Compound  System  Theory  Remark  Result
Ca and Hf co-doped wurtzite GaN (8.33% and 8.33% of cation sites, respectively)  (0001) film at -2% biaxial strain, one quasi-random Ga40Ca4Hf4N48 cell, uniform polarization reversal through the layered hexagonal structure  r2SCAN  not checked against measurements  polarisation switching barrier 531.4 meV per formula unit; energy of the switched state relative to the initial state, with the dopant sites unchanged 14.1 meV per formula unit; spontaneous polarisation along c, taken as half the switched charge 131.8 μC/cm²
the aqueous conversion of [La(C6H6O7)(H2O)7]⁺ (capped square antiprismatic, singlet, ligand bound by 2 carboxyl O, protonated at alcohol O and carboxyl O) to [La(C6H6O7)(H2O)5]⁺ (dodecahedral, singlet, ligand bound by 1 alcohol OH and 2 carboxyl O, protonated at carboxyl O and coordinated alcohol O)  balanced by liquid water; ligand, in any protonation state: citrate  PBE0-D3(BJ)/SMD//B3LYP-D4 with no outer waters  not checked against measurements  ΔG° at 25 °C -23.2 kJ/mol
hydroxylated wurtzite ZnO(10-10), with 3.0 terminal OH, 3.0 bridging OH and 3.0 H2O per nm²  etch step *Zn + *OH + HI(g) → *Zn-I + H2O(g) (HI turning OH into H2O), 1.34 nm² cell  r²SCAN+rVV10  -  length of the newly formed Zn–I bond in the product 2.57 Å
the reaction CH3C(CH2)NC(CH2)NC(CH2)CH3* → CH3C(CH)NC(CH2)NC(CH2)CH3* + H* on Al/Cu-terminated η2-CuAl(001) (axes b < c < a)  -  r²SCAN+rVV10//rev-vdW-DF2  the same calculation in rev-vdW-DF2 missed its lab check  forward barrier Ea,fwd, referenced to the adsorbed reactant 1.25 eV
adsorbate-free bixbyite In2O3(111)  etch step CH2F2(g) → CH2F (on 1 O) + F (on 2 In) (CH2F2 breaking its C-F bond), 1.78 nm² cell  RPBE//r²SCAN+rVV10  not checked against measurements  energy of adsorption before reaction (negative = favourable) -0.01 eV; product energy relative to the separated reactants -1.26 eV
amorphous gallium-zinc oxide (2:1 Ga:Zn)  Ga atom (bonded to 5 O; 2.48 Å from the defect) at an O vacancy holding two H (charge +2; as one H on metal and a hydroxyl; the missing O was bonded to 2 Ga and 1 Zn; nearest metals Zn at 1.7 Å, Ga at 1.8 Å, Ga at 3.1 Å, Ga at 3.3 Å and Ga at 3.3 Å)  LAK on r²SCAN geometries  such values missed their lab check; a learned potential made the glass; includes a lasting rearrangement of the glass  NQCC C_Q for Ga-71 18.6 MHz
gaseous B(OEt)2  name: diethoxoboron  binary-encounter-Bethe (BEB) theory on G0W0 levels//ωB97X-D3(BJ)  not checked against measurements  total electron impact ionisation cross-section at 70 eV 16.6 Å²; total electron impact ionisation cross-section at 100 eV 16.4 Å²; total electron impact ionisation cross-section at 200 eV 13.3 Å²; total electron impact ionisation cross-section at 500 eV 7.94 Å²; total electron impact ionisation cross-section at 1000 eV 4.84 Å²
amorphous HfOF2  reaction HfH2* + 2 F* → Hf vacancy + HfH2F2(g) at a top Hf atom (originally bonded to 6 F), 1.39 nm² cell  rev-vdW-DF2//r²SCAN+rVV10  not checked against measurements; one site of one small amorphous model  desorption energy (E_des) of the etch product 2.53 eV
beta-Ga2O3  vacant O site neighboring a N dopant on an O site, on the O site with 4 Ga neighbours at a mean 2.01 Å and the O site with 4 Ga neighbours at a mean 2.01 Å, net spin 1 μB at charge +2 and 0 μB at charge +1, in a metastable form at charge +2  HISS  the host also self-traps holes; such barriers missed their lab check, and real ones can be far lower  Marcus barrier for hole capture in charge state +1 0.00 eV
pristine (0001) facet of β-phase Si3N4  etch step *NH2 + *NH → *N + NH3(g) (NH3 forming from NH2 and a neighbouring NH; once the site has reacted with 3 HBr), 1.50 nm² cell  r²SCAN+rVV10  the surface is metastable, as it has a lower form  transition-state shift in the cell's outward dipole moment, referenced to the surface before the step -0.06 e Å; E_HOMO − E_vac of the slab (after the step, any gaseous product desorbed) -6.31 eV; E_LUMO − E_vac of the slab (after the step, any gaseous product desorbed) -4.22 eV; Δμ per cell along the outward normal (final minus initial surface, any gaseous product removed) -0.33 e Å
amorphous In-Ga oxide (In:Ga = 1:1)  O atom (bonded to 1 In and 2 Ga; 3.99 Å from the defect) at interstitial H (charge +1; as a hydroxyl; nearest metals Ga at 2.4 Å, Ga at 2.4 Å, In at 2.8 Å, In at 2.9 Å and Ga at 3.0 Å)  HSE06 on r²SCAN geometries  such values missed their lab check; a learned potential made the glass; includes a lasting rearrangement of the glass  NQCC C_Q for ¹⁷O 5.13 MHz
bare Co(0001)  C atom (in C5MoO5; bonded to O and Mo, and to 3 Co of the surface) of the adsorbed product of the step Mo(CO)6 → Mo(CO)5* + CO*, coverage 1.19 per nm²  r²SCAN+rVV10  the product may have lower forms  bonded C–O distance 1.22 Å; bonded C–Mo distance 2.14 Å; shortest C–Co bond length to the surface 2.00 Å; maximum bond length r_max(C–Co_surf) 2.25 Å; perpendicular height above the outermost heavy atom of the adsorbate-free substrate 1.7 Å